Calculated properties

- single Ir adatom on Cu(110) with both in-plane lattice constants reduced by 1.5%: RPBE (remark: the same calculation in r2SCAN+rVV10 missed its lab check on metal adatoms; the adatom is metastable, as it's lower once it enters or rearranges the surface) adsorption energy from the free atom (negative if bound) -4.818 eV